Within ωB97M-V/SMD//B3LYP-D4, the aqueous cleavage of the Si-Cl bond of Si(OSiH3)(OH)2-Cl (a cluster model of SiO2 with leftover Cl) by HF (3 additional explicit H₂O, etchant at 1 mol L⁻¹, associative reaction path) (remark: this method missed its lab check) is found to have a gas-phase electronic contribution to the activation free energy at 25 °C of -0.4 kJ/mol, an implicit solvation contribution to the free energy barrier at 25 °C of -14.8 kJ/mol, a vibrational zero-point term in the activation Gibbs energy at T = 25 °C of 5.2 kJ/mol, a thermal enthalpy component of the free energy barrier at 25 °C of -1.5 kJ/mol and a contribution of the entropy of activation to ΔG‡ at 25 °C (−TΔS‡) of 54.5 kJ/mol. AlH(SiH$_3$)⁺ formation from gas-phase AlH$_2$(SiH$_3$) (e⁻ + AlH$_2$(SiH$_3$) → AlH(SiH$_3$)⁺ + H + 2e⁻) was studied in B2GP-PLYP-D3(BJ)//ωB97X-D3(BJ) (remark: not checked against measurements), where its thermochemical threshold at 0 K equals 9.96 eV. a parallel bilayer of H-MoTe2 in AbA AbA stacking (ε$_{biaxial}$ = +2%, registry given bottom first, anions in caps) was studied in rev-vdW-DF2 (remark: not checked against measurements; sensitive to the choice of valence shells), where its E − E(AbA BcB) equals 100.67 meV per unit cell and its interlayer distance between facing atomic planes equals 4.169 Å. Ir (fcc) sigma-3 (112)[1-10] symmetric tilt grain boundary containing H (one impurity atom per 0.72 nm²) was studied in PBEsol (remark: only its sign in r2SCAN was checked against measurements), where its free-surface minus interface segregation energy per solute atom (Rice-Wang, negative = embrittling), with the solute at its as-cleaved surface site equals -0.94 eV. Within HSE06, the Pb$_\text{Ga}$ defect in monoclinic gallium(III) oxide (lowest formation energy configuration for each q) (remark: not checked against measurements) is found to have a ΔE$_f$ (q = +1, E$_F$ = E$_{VBM}$) at a hydrostatic volume change ΔV/V$_0$ = -1.5% of 182 meV, a ΔE$_f$ (q = +1, E$_F$ = E$_{VBM}$) at a hydrostatic volume change ΔV/V$_0$ = +1.5% of -178 meV, a ΔE$_{form}$ (-2% biaxial strain, (001) plane, q = +1, E$_F$ at VBM) of 349 meV, a ΔE$_{form}$ (+2% biaxial strain, (001) plane, q = +1, E$_F$ at VBM) of -254 meV, a ΔE^f (q = +1, E$_F$ = E$_v$, σ ∥ [100], ε = -1%) of 30 meV and a ΔE^f (q = +1, E$_F$ = E$_v$, σ ∥ [100], ε = +1%) of -28 meV. Within r²SCAN+rVV10, an O vacancy near the HfO$_2$/SiO$_2$/Si$_{0.75}$Ge$_{0.25}$(001) interface (Si$_{0.75}$Ge$_{0.25}$ strained to Si) (0.3 Å into the Si0.75Ge0.25 from interface 1, the upper (001) face of Si0.75Ge0.25 against SiO2, total charge 0, reaction: Si-Si + H2O → Si-OH + H-Si) (remark: one path at one site in one model; not checked against measurements) is found to have a ΔE‡ (forward) of 3.21 eV, an energy of the transition state relative to the final state of 1.65 eV and an energy of reaction (final minus initial state) of 1.56 eV. a Cu adatom on Cl-covered Cu(100) (θ = 0.25 ML) was studied in r²SCAN+rVV10 (remark: the added element's arrangement is assumed), where its nearest-neighbour distance to Cl at the preferred adsorption site equals 2.17 Å, its height above the topmost atom of the clean surface at the most stable adsorption site equals 0.18 Å, its net atomic charge from Bader analysis at the most stable site equals 0.50 e and its adatom local spin magnetic moment, magnitude, by Hirshfeld analysis at the energetically most favorable site equals 0.00 μB. The etch step *NbF2 + *F → NbF3(g) (the Nb is an adatom, and takes F from the terrace) on Nb(110) with 3.3 F per nm² on its terrace (1.23 nm² cell) was studied in rev-vdW-DF2//r²SCAN+rVV10 (remark: not checked against measurements; the open-shell product is less sure), where its effective activation energy E$_a$,eff (largest uphill climb from any state to a later one, desorption included) equals 4.18 eV. MoO2Cl2 adsorbed on a full inhibitor layer of HCOOH (bound by HCOOH + NH2* → CHO2* + NH3; 4.3 per nm²), less one molecule per cell, on NH$_2$/NH-terminated amorphous Si$_3$N$_4$ (4.3 NH$_2$/nm², 4.3 NH/nm²) (in-plane cell area 1.16 nm², pressure of the gas 10 Pa) was studied in transition-state theory on r²SCAN+rVV10 (remark: not checked against measurements; one patch of a glass that a learned potential made; the slab has a lower form; with estimated vibrations), where its lg θ$_{eq}$ for molecular adsorption at 400 °C, with no reactions considered equals -4.2. Within PBE0-D3(BJ), the gas-phase reaction PH2(tBu) + HF → PH2F + isobutane is found to have a ΔH$_{rxn}$ at 298 K of -18.8 kJ/mol and a reaction entropy ΔS$_r$ (298 K, 1 bar) of 21 J/(mol K). The reaction Si-O + NH3 → Si-NH2 + H-O of one molecule with one Si-O bond in organosilicate glass (SiCOH) with two methyl groups to three Si (modelled as Si27C18O45H54) (at one 1.63 Å bond picked for a low product, with the attacked Si bonded to 3 O and 1 C, and the leaving O to 2 Si at an angle of 138° to the bond) was studied in transition-state theory on r²SCAN+rVV10 (remark: not checked against measurements; the glass is a bond-switching model; rough, as the saddle's unstable mode wasn't resolved; no tunnelling or back reaction), where its log₁₀(k$_0$/s⁻¹) at 900 °C, with the zero-point term absorbed into the prefactor k$_0$ equals 13.2. the aqueous cleavage of the Si-O bond of SiF3-OSi(OSiH3)3 (a cluster model of SiO2) by water (3 further explicit waters, in pure water, associative path) was studied in r²SCAN-D4/SMD//B3LYP-D4 (remark: this method missed its lab check), where its ΔG(INT3, adduct) vs. separated reactants at 25 °C equals 10.1 kJ/mol, its Gibbs free energy of the fourth transition state (Si-O bond cleavage) relative to the separated reactants at 25 °C equals 25.7 kJ/mol and its ΔG(separated reactants → product complex) at 25 °C equals 15.0 kJ/mol. A Ga atom (bonded to 5 O; 3.75 Å from the defect) at interstitial H (charge -1; as a hydroxyl; nearest metals Zn at 2.4 Å, In at 2.6 Å, In at 2.7 Å, In at 2.7 Å and In at 2.8 Å) in In-Ga-Zn oxide (amorphous, 5:1:3 metal atomic ratio) was studied in r2SCAN (remark: not checked against measurements; a learned potential made the glass; it may ionize in a larger cell; metals trap two of the electrons, and in HSE06 such forms are almost never as stable as charge +1; without the cell's charged background, about 0.2 eV higher per unit of positive charge; with the core hole its sign may differ), where its initial-state Ga 1s core-level binding energy shift relative to the Ga average in the defect-free film equals 0.10 eV and its initial-state Ga 1s core-level binding energy shift relative to the same atom in the defect-free structure equals -0.11 eV. An O atom (bonded to 2 In and 1 Ga; 2.79 Å from the defect) at an O vacancy holding two H (charge +2; as one H on metal and a hydroxyl; the missing O was bonded to 3 In and 1 Ga; nearest metals In at 2.2 Å, In at 2.2 Å, In at 2.3 Å, Ga at 2.4 Å and In at 3.1 Å) in In-Ga-Zn oxide (amorphous, 4:1:1 metal atomic ratio) was studied in r2SCAN (remark: such values missed their lab check; a learned potential made the glass), where its oxygen-17 quadrupolar coupling C_Q equals 4.98 MHz and its quadrupolar asymmetry equals 0.19. Within r2SCAN, interstitial Si in TiSi (Pnma) (remark: not checked against measurements) is found to have a migration volume ΔV$_m$ along [001] of 5.2 Å3, a Vineyard attempt frequency along c of 15 THz and an unstable-mode frequency (magnitude) at the saddle point for diffusion along [001] of 3.9 THz. Within r²SCAN+rVV10, a pseudomorphic Cu overlayer on V(110) (1 ML film) (remark: the slab's magnetism may be an artefact) is found to have a surface work function of 4.21 eV, a shortest adlayer–V(substrate) interatomic distance, first adlayer of 2.50 Å, a Bader partial charge per atom in the first layer of -0.33 e, an unsigned Hirshfeld spin moment per atom in the outermost layer of 0.01 μB and a d-band center of the top layer relative to the Fermi level of -2.91 eV. the dissociation of MgBr$_2$⁻ into MgBr and Br⁻ in the gas phase was studied in ωB97M-V//ωB97X-D3(BJ) (remark: not checked against measurements), where its 0 K dissociation energy equals 1.93 eV. Ag on Cd's site in zinc-blende CdS (F-43m) was studied in HSE06 (remark: a lower state may be missing; a further charge may be stable), where its most positive stable charge equals 0.00 e and its lowest stable defect charge state equals -1 e. Within PBEsol on r²SCAN geometries, Rh interstitial in a-Ta$_{40}$W$_{35}$Si$_{25}$ (starting positions at the largest voids, after relaxation, mean over sites) (remark: the same calculation in r2SCAN missed its lab check; a learned potential made the glass; other atoms move most in some hops; the glass settled further at some sites; single hops understate the barrier to diffusion) is found to have a minimum single-hop barrier of 1.28 eV and a formation energy of the saddle-point configuration of the lowest-barrier hop, with μ_Rh = E(bulk Rh) of 0.80 eV. interstitial H in amorphous In-Ga-Zn oxide (In:Ga:Zn = 1:3:6) (charge -1, as a hydroxyl whose O is bonded to Zn at 2.02 Å, In at 2.20 Å, In at 2.26 Å, with the next O 1.61 Å from H) was studied in r2SCAN (remark: a learned potential made the glass; this method's wavenumbers just missed their lab check), where its O-H stretching mode frequency (harmonic) equals 2948 cm^-1, its O–H distance equals 1.002 Å and its net Bader charge of H equals 0.61 e. Within ωB97M-V//ωB97X-D3(BJ), the gas-phase ion-pair formation e⁻ + WH2F4 → WH2F3⁺ + F⁻ + e⁻ (remark: not checked against measurements) is found to have a thermochemical threshold at 0 K of 10.12 eV. N on O's site next to Sn on Si's site in alpha-quartz SiO2 (P3221) (charge 0, spin 1/2, about C1 symmetry, nucleus: Sn with 3 O at 1.91 to 1.92 Å and 1 N at 1.99 Å, part of the defect, 1.99 Å from the atom with the most spin) was studied in PBEsol on HSE06 geometries (remark: the isotropic part lacks core polarization), where its isotropic component of the tin-119 hyperfine tensor equals 512 MHz and its A$_{dip}$(¹¹⁹Sn) (A∥ = A$_{iso}$ + 2A_dip) equals -12.3 MHz. Within ωB97M-V//r²SCAN+rVV10, the reaction Hf(C2H5)3* + F* → Hf vacancy + HfF(C2H5)3(g) at a top Hf atom (originally bonded to already come out onto the surface, 6.3 Å from its site, and has 6 F) on fluorine-terminated m-HfO$_2$(-111) with a F surface density of 18.3 nm⁻² (1.31 nm² supercell with the surface rebuilt) (remark: not checked against measurements; the surface has many rebuilt forms, and lower ones may exist; the surface is metastable, as it has a lower form) is found to have an etch product desorption energy of 2.98 eV. The etch step (*NH)2(*O)Si(OH) + HF(g) + NH3(g) → (*NH)(*O)SiF(OH) + *NH2 + NH3(g) (HF breaking the Si-N back bond, with NH3 as the proton's relay) on amorphous Si2N2O with 1.7 NH2, 3.4 OH and 3.4 NH per nm² (at the Si that starts bonded to O at 1.62, O at 1.66, N at 1.70 and N at 1.73 Å, whose 1.73 Å bond breaks, 1.18 nm² cell) was studied in r²SCAN+rVV10 (remark: its edge-sharing tetrahedra may be unusually reactive; one patch of a glass that a learned potential made; one site of one small amorphous model; the surface is metastable, as it has a lower form), where its highest occupied energy level of the slab relative to vacuum after the reaction step and removal of any gaseous product equals -5.53 eV, its bottom of the slab's unoccupied states relative to vacuum at the end of the step, with any evolved gas removed equals -1.14 eV and its outward surface dipole change per cell from before to after the step, with any gas-phase product removed equals 0.04 e Å.